crystal; symmetry; system; method; lowest optical phonon at the zone centre (negative if imaginary) [cm⁻¹]
Bi2STeCl2; P3m1; -1% uniaxial strain along [0001]; HSE06+D3; 16.12